- AgBiPCl (space group R3m, #160), free-standing 2D crystal, 3 layers: r²SCAN+D4 computed electronic band gap 0.00 eV
- Be₂Cd₂HgTe₅ (space group R3m, #160), (11-20) facet, 6.4 Å film: LDA electron affinity 4.18 eV